DFT results

Task: estimate the PBEsol (partly with r2SCAN force constants) + T-matrix and Boltzmann transport result for Hf_C in cubic diamond (carbon) (neutral, 1e20 defects/cm³) (remark: the same calculation in r2SCAN missed its lab check; from a small supercell, whose images affect the defect strongly).
Answer: mean phonon relaxation rate due to defect scattering at 4 THz 500 ns⁻¹, mean phonon relaxation rate due to defect scattering at 6 THz 670 ns⁻¹, mean phonon relaxation rate due to defect scattering at 8 THz 82 ns⁻¹, mean phonon relaxation rate due to defect scattering at 12 THz 76 ns⁻¹, mean phonon relaxation rate due to defect scattering at 16 THz 160 ns⁻¹ and mean phonon relaxation rate due to defect scattering at 24 THz 150 ns⁻¹

Q: What does r2SCAN + T-matrix and Boltzmann transport give for Pd_Si in zinc blende GeSi (No. 216) (ordered model, neutral, 1e20 defects/cm³) (remark: this method missed its lab check; rough, as its electronic state depends on the k-points; the real, disordered material conducts heat much less well; rough, as an atom is too loosely held to be harmonic)?
A: The mean phonon relaxation rate due to defect scattering at 0.5 THz is 48 ns⁻¹, the mean phonon relaxation rate due to defect scattering at 1 THz is 14 ns⁻¹, the mean phonon relaxation rate due to defect scattering at 1.5 THz is 55 ns⁻¹, the mean phonon relaxation rate due to defect scattering at 2 THz is 190 ns⁻¹, the mean phonon relaxation rate due to defect scattering at 3 THz is 110 ns⁻¹ and the mean phonon relaxation rate due to defect scattering at 4 THz is 96 ns⁻¹.

Q: What does HSE06 (partly with r2SCAN force constants) + T-matrix and Boltzmann transport give for Ge_Al in alpha-alumina (No. 167) (charge +1, no free-carrier scattering, 1e20 defects/cm³) (remark: the same calculation in r2SCAN missed its lab check on dopants that give free carriers; the defect's scattering is probably a little low)?
A: The mean phonon relaxation rate due to defect scattering at 2 THz is 0.24 ns⁻¹, the mean phonon relaxation rate due to defect scattering at 3 THz is 1.5 ns⁻¹, the mean phonon relaxation rate due to defect scattering at 4 THz is 7.2 ns⁻¹, the mean phonon relaxation rate due to defect scattering at 6 THz is 110 ns⁻¹, the mean phonon relaxation rate due to defect scattering at 8 THz is 88 ns⁻¹ and the mean phonon relaxation rate due to defect scattering at 12 THz is 68 ns⁻¹.

Q: What does HSE06 (partly with r2SCAN force constants) + T-matrix and Boltzmann transport give for Sb on P's site in zinc-blende GaP (F-43m) (neutral, 1e20 defects/cm³) (remark: the same calculation in r2SCAN missed its lab check)?
A: The mean phonon relaxation rate due to defect scattering at 0.5 THz is 0.017 ns⁻¹, the mean phonon relaxation rate due to defect scattering at 1 THz is 0.35 ns⁻¹, the mean phonon relaxation rate due to defect scattering at 1.5 THz is 3.2 ns⁻¹, the mean phonon relaxation rate due to defect scattering at 2 THz is 40 ns⁻¹ and the mean phonon relaxation rate due to defect scattering at 3 THz is 53 ns⁻¹.

Q: What does PBEsol (partly with r2SCAN force constants) + T-matrix and Boltzmann transport give for C_O in α-gallium oxide (No. 167) (charge +4, C relaxed off the site, like an interstitial beside a vacancy, no free-carrier scattering, 1e20 defects/cm³) (remark: the same calculation in r2SCAN missed its lab check on dopants that give free carriers; the defect's scattering is probably a little low)?
A: The mean phonon relaxation rate due to defect scattering at 1.5 THz is 55 ns⁻¹, the mean phonon relaxation rate due to defect scattering at 2 THz is 250 ns⁻¹, the mean phonon relaxation rate due to defect scattering at 3 THz is 340 ns⁻¹, the mean phonon relaxation rate due to defect scattering at 4 THz is 230 ns⁻¹, the mean phonon relaxation rate due to defect scattering at 6 THz is 230 ns⁻¹ and the mean phonon relaxation rate due to defect scattering at 8 THz is 260 ns⁻¹.

Q: What does r2SCAN + T-matrix and Boltzmann transport give for Li on Al's site in wurtzite AlN (P63mc) (neutral, 2 unpaired electrons, 1e20 defects/cm³) (remark: this method missed its lab check; leaves out scattering by the defect's spin or reorientation; the change in the bonds probably reaches beyond the atoms calculated; rough, as its electronic state depends on the k-points)?
A: The mean phonon relaxation rate due to defect scattering at 2 THz is 1.5 ns⁻¹, the mean phonon relaxation rate due to defect scattering at 3 THz is 7.7 ns⁻¹, the mean phonon relaxation rate due to defect scattering at 4 THz is 25 ns⁻¹, the mean phonon relaxation rate due to defect scattering at 6 THz is 130 ns⁻¹, the mean phonon relaxation rate due to defect scattering at 8 THz is 160 ns⁻¹ and the mean phonon relaxation rate due to defect scattering at 12 THz is 150 ns⁻¹.

Task: estimate the r2SCAN + T-matrix and Boltzmann transport result for an erbium-on-carbon substitution in zincblende SiC (charge +3, Er relaxed off the site, like an interstitial beside a vacancy, no free-carrier scattering, 1e20 defects/cm³) (remark: this method missed its lab check on dopants that give free carriers; the defect's scattering is probably a little low).
Answer: mean phonon relaxation rate due to defect scattering at 2 THz 41 ns⁻¹, mean phonon relaxation rate due to defect scattering at 3 THz 54 ns⁻¹, mean phonon relaxation rate due to defect scattering at 4 THz 290 ns⁻¹, mean phonon relaxation rate due to defect scattering at 6 THz 84 ns⁻¹, mean phonon relaxation rate due to defect scattering at 8 THz 220 ns⁻¹ and mean phonon relaxation rate due to defect scattering at 12 THz 180 ns⁻¹

Q: What does PBEsol (partly with r2SCAN force constants) + T-matrix and Boltzmann transport give for Fe_Ga in wurtzite gallium nitride (neutral, 5 unpaired electrons, 1e20 defects/cm³) (remark: the same calculation in r2SCAN missed its lab check; leaves out scattering by the defect's spin or reorientation)?
A: The mean phonon relaxation rate due to defect scattering at 1 THz is 0.018 ns⁻¹, the mean phonon relaxation rate due to defect scattering at 1.5 THz is 0.087 ns⁻¹, the mean phonon relaxation rate due to defect scattering at 2 THz is 0.27 ns⁻¹, the mean phonon relaxation rate due to defect scattering at 3 THz is 1.2 ns⁻¹, the mean phonon relaxation rate due to defect scattering at 4 THz is 4.6 ns⁻¹ and the mean phonon relaxation rate due to defect scattering at 6 THz is 7.6 ns⁻¹.